With LAK on r2SCAN geometries, we obtain for a Ga atom (neighbours O at 1.89, 1.92, 2.04 and 2.05 Å; H at 1.62 Å; nearest metal Ga at 3.09 Å; 1.62 Å from the defect) at an O vacancy holding one H (charge +1; as H on metal; the missing O was bonded to 1 In and 2 Ga; nearest metals Ga at 1.8 Å, In at 2.2 Å, Ga at 2.3 Å, Ga at 3.4 Å and Ga at 3.7 Å) in amorphous In-Ga-O with In:Ga = 1:5 (remark: such values missed their lab check; a learned potential made the glass) a ⁷¹Ga QCC (C_Q) of 17.0 MHz and a η (EFG) of 0.74. Calculations on a Ga atom (bonded to 4 O at 1.79 to 1.92 Å) in amorphous Ga-Zn-O with Ga:Zn = 5:1 (melt-quench model no. 2, without defects) with r2SCAN with semicore states (remark: such values missed their lab check; a learned potential made the glass) yield a ⁷¹Ga QCC (C_Q) of 25.3 MHz. With LAK on r2SCAN geometries, we obtain for a Ga atom (bonded to 5 O at 1.83 to 2.02 Å) in amorphous In-Ga-Zn-O (In:Ga:Zn = 1:4:1) (melt-quench model no. 1, without defects) (remark: such values missed their lab check; a learned potential made the glass) a ⁷¹Ga QCC (C_Q) of -18.8 MHz. Calculations on a Ga atom (bonded to 4 O; 2.96 Å from the defect) at interstitial H (charge -1; as H on metal; nearest metals Zn at 1.6 Å, In at 2.1 Å, Zn at 2.1 Å, Ga at 3.0 Å and In at 3.2 Å) in amorphous InGaZnO4 of low density (4.75 g/cm³) with HSE06 on r2SCAN geometries (remark: such values missed their lab check; a learned potential made the glass; usually not the lowest form at this charge) yield a ⁷¹Ga QCC (C_Q) of -16.4 MHz. With DFT-r2SCAN, we obtain for a Ga atom (bonded to 4 O; 3.57 Å from the defect) at an O vacancy (charge +2; the missing O was bonded to 2 In and 1 Ga; nearest metals Ga at 2.5 Å, In at 2.5 Å, In at 2.6 Å, Ga at 2.7 Å and In at 3.4 Å) in amorphous In-Ga-O with In:Ga = 1:1 (remark: such values missed their lab check; a learned potential made the glass) a ⁷¹Ga QCC (C_Q) of 26.8 MHz and a η (EFG) of 0.34. With DFT-r2SCAN, we obtain for a Ga atom (bonded to 4 O; 3.67 Å from the defect) at an O vacancy (charge +2; the missing O was bonded to 3 Ga; nearest metals Ga at 2.3 Å, Ga at 2.6 Å, Ga at 2.8 Å, Ga at 2.8 Å and Zn at 2.9 Å) in amorphous In-Ga-Zn oxide (In:Ga:Zn = 1:3:2) (remark: such values missed their lab check; a learned potential made the glass; the sign means little, as η is near 1) a ⁷¹Ga QCC (C_Q) of 17.6 MHz and a η (EFG) of 0.98. Calculations on a Ga atom (bonded to 5 O at 1.81 to 2.10 Å) in non-crystalline Ga2O3 (melt-quench model no. 3, without defects) with HSE06 on r2SCAN geometries (remark: such values missed their lab check; a learned potential made the glass) yield a ⁷¹Ga QCC (C_Q) of -17.8 MHz. With LAK on r2SCAN geometries, we obtain for a Ga atom (bonded to 4 O; 2.62 Å from the defect) at interstitial H (charge -1; as a hydroxyl; nearest metals Ga at 2.4 Å, Ga at 2.4 Å, Ga at 2.5 Å, Ga at 2.5 Å and Ga at 2.6 Å) in amorphous Ga-Zn-O with Ga:Zn = 2:1 (remark: such values missed their lab check; a learned potential made the glass; metals trap two of the electrons, and in HSE06 such forms are almost never as stable as charge +1) a ⁷¹Ga QCC (C_Q) of -14.8 MHz. With LAK on r2SCAN geometries, we obtain for a Ga atom (bonded to 4 O; 3.28 Å from the defect) at interstitial H (charge -1; as a hydroxyl; nearest metals Ga at 2.3 Å, Ga at 2.6 Å, Ga at 2.7 Å, In at 2.8 Å and Ga at 3.1 Å) in amorphous In-Ga-O with In:Ga = 1:2 (remark: such values missed their lab check; a learned potential made the glass; metals trap two of the electrons, and in HSE06 such forms are almost never as stable as charge +1; includes a lasting rearrangement of the glass) a ⁷¹Ga QCC (C_Q) of 19.0 MHz. With HSE06 on r2SCAN geometries, we obtain for a Ga atom (bonded to 5 O; 3.71 Å from the defect) at interstitial H (charge +1; as a hydroxyl; nearest metals Ga at 2.3 Å, Ga at 2.5 Å, Ga at 2.6 Å, In at 2.7 Å and In at 3.5 Å) in amorphous In-Ga-Zn-O (In:Ga:Zn = 2:2:1) (remark: such values missed their lab check; a learned potential made the glass; includes a lasting rearrangement of the glass; the sign means little, as η is near 1) a ⁷¹Ga QCC (C_Q) of -8.7 MHz. Calculations on a Ga atom (neighbours O at 1.84, 1.87, 2.02 and 2.08 Å; H at 1.60 Å; nearest metal Ga at 3.08 Å; 1.6 Å from the defect) at interstitial H (charge -1; as H on metal; nearest metals Ga at 1.6 Å, Ga at 2.4 Å, Ga at 2.7 Å, Ga at 2.8 Å and Zn at 3.4 Å) in amorphous In-Ga-Zn oxide (In:Ga:Zn = 1:2:1) with HSE06 on r2SCAN geometries (remark: such values missed their lab check; a learned potential made the glass; usually not the lowest form at this charge; the sign means little, as η is near 1) yield a ⁷¹Ga QCC (C_Q) of 20.4 MHz and a η (EFG) of 0.94.